DFT results

## BiInSeTe$_2$, atomically thin sheet
HSE06@PBE results
calculated minimum direct band gap: 1.443 eV

## Ca$_3$NP [Pm$\bar{3}$m, no. 221]
GW (G0W0 from PBE) results
calculated minimum direct band gap: 1.813 eV

## AlAs$_6$In$_7$P$_2$ [Pm, no. 6], pressurized to 6 GPa
r2SCAN+D4 results
calculated minimum direct band gap: 0.872 eV

## GeMgSSe [R3m, no. 160]
GW (G0W0 from PBE) results
calculated minimum direct band gap: 1.622 eV

## HfS$_8$Sn$_3$ [C2/m, no. 12]
PBE+D3(BJ) results
calculated minimum direct band gap: 0.931 eV

## rock-salt CsH [Fm-3m]
GLLB-SC results
calculated minimum direct band gap: 5.484 eV
expt.: band gap = 4.4 eV (at zero pressure)

## zinc-blende ZnS [F-43m], +2.4% biaxial strain in the (001) plane
GLLB-SC results
calculated minimum direct band gap: 3.478 eV
expt.: unstrained ZnS (sphalerite, F-43m): band gap = 3.6 eV (at Γ)

## Al$_3$As$_2$In$_3$P$_4$ [Cm, no. 8]
DFT (PBEsol) results
calculated minimum direct band gap: 1.336 eV